HSE06 run on Ti9Zn3CN2 (No. 164) finished: DOS within ~0.4 eV of E_F = 0.452 states/eV per atom